Computed values

Formula	Symmetry	Method	Plasma energy along the a direction [eV]	Plasma frequency for light polarized along b [eV]	ħω_p,c [eV]	Intraband plasma frequency maximised over crystal directions [eV]
SrCa3Al2Ge2O12	Pm	r2SCAN+rVV10	2.20	2.27	2.20	2.27